- titanium zirconium oxide (TiZr4O10) (space group I4/mmm, tetragonal): MACE-MPA-0 (machine-learned potential) (remark: without LO-TO splitting) highest optical phonon frequency at Γ 657 cm-1